Calculations on Zn16PbGe15Sb31I (No. 1) with HSEsol yield an enthalpy of formation of -0.03 eV atom⁻¹. Calculations on GdCuO3 (No. 167) with r2SCAN yield a calculated VBM–CBM gap of 0.68 eV. With G0W0 with spin-orbit coupling, we obtain for Tl3CdCl5 (No. 12) a calculated VBM–CBM gap of 4.12 eV. With r2SCAN+rVV10, we obtain for K2Sc6Te9 (No. 189) a modulus of rigidity (G) of 20 GPa and a Young's modulus of 50 GPa.